Calculated properties

Q: What does HSE give for RuAg2O2F4 [C2/m]?
A: The theoretical band gap is 1.88 eV.

Task: estimate the GGA-PBEsol result for Pb4O2TeSe [Amm2, no. 38].
Answer: theoretical band gap 0.32 eV

Q: What does HSE give for K6Na6BiSb3 [Cm]?
A: The theoretical band gap is 0.72 eV.

Task: estimate the AK13 result for Mg3Zn4S5Se2 [R3m].
Answer: theoretical band gap 3.47 eV

Q: What does r²SCAN give for NbMoSiC3 [P3m1]?
A: The theoretical band gap is 0.00 eV.

Q: What does GGA-PBEsol give for WRu6 [C2/m] (on the lattice of WMo6)?
A: The theoretical band gap is 0.00 eV.

Q: What does GGA-PBEsol give for RuPd2NiSi4 (ruthenium palladium nickel silicide) [Pm, no. 6]?
A: The theoretical band gap is 0.00 eV.

Task: estimate the r²SCAN result for the Ni-Pt-Cu compound Ni3PtCu3 [R3m, no. 160].
Answer: theoretical band gap 0.00 eV

Task: estimate the GLLB-SC result for hexagonal WO3 [P6/mmm] (+1.12% shear strain between [1-100] and [0001]).
Answer: theoretical band gap 2.20 eV
As measured, WO3 (hexagonal, P6/mmm) has an optical gap of 3.17 eV (nanostructure, hydrothermal nanosheet film grown with 20% ethanol, UV-Vis Tauc plot).

Q: What does HSE give for Sn3SeTe2 [P-3m1, no. 164] (P-3m1 ordering, 17% unlike pairs)?
A: The theoretical band gap is 0.00 eV.

Task: estimate the LDA result for LiCuZnHfS4 [P222, no. 16].
Answer: theoretical band gap 1.21 eV

Task: estimate the HSE06+D3 result for xenon difluoride [I4/mmm, no. 139] (+1.5% strain along [001], no Poisson relaxation).
Answer: theoretical band gap 4.81 eV

Task: estimate the PBEsol+DMFT result for the Cr-Re-Pt compound CrRePt6 [P4/mmm, no. 123].
Answer: theoretical band gap 0.00 eV

Q: What does HSE give for Hf2NbSe3Te3 [P3m1]?
A: The theoretical band gap is 0.00 eV.

Task: estimate the MS-PBEl result for Cu3Ni [P63/mmc].
Answer: theoretical band gap 0.00 eV
When Cu0.75Ni0.25 (alloy, Fm-3m) is measured, the band gap is 0 eV (metallic, no gap).

Task: estimate the LDA result for La2InO2 (lanthanum indium oxide) [I4/mmm, no. 139] (ε_biax = -0.8% in the (001) plane).
Answer: theoretical band gap 0.00 eV

Task: estimate the PBE0 result for SnPtS4 (tin platinum sulfide) [Pma2, no. 28].
Answer: theoretical band gap 3.09 eV

Task: estimate the HSE result for SrBa4Se4S [Immm, no. 71] (fixed SrPb4Se4S cell).
Answer: theoretical band gap 2.50 eV

Task: estimate the HSE result for CsRbNa2SeS [Pm].
Answer: theoretical band gap 3.07 eV

Q: What does HSE give for ScNaV2O7 (scandium sodium vanadium oxide) [C2, no. 5] (fixed ScAgV2O7 cell)?
A: The theoretical band gap is 4.74 eV.

Task: estimate the GGA-PBEsol result for the V-Nb-Mo compound V4Nb4Mo [I4/mmm, no. 139].
Answer: theoretical band gap 0.00 eV

Task: estimate the r²SCAN+D3(BJ) result for C12H6N2O2S [P21/c, no. 14] (at 6 GPa) (remark: doubtful: the cell isn't fully relaxed).
Answer: theoretical band gap 1.63 eV

Q: What does rVV10 give for C10H6Ga2F4N4 [C2/m] (-1.5% uniaxial strain along [001])?
A: The theoretical band gap is 3.61 eV.

Task: estimate the HSE result for Rb2ZnCdAs2 (rubidium zinc cadmium arsenide) [P-4m2, no. 115] (fixed Cs2ZnCdAs2 cell).
Answer: theoretical band gap 0.47 eV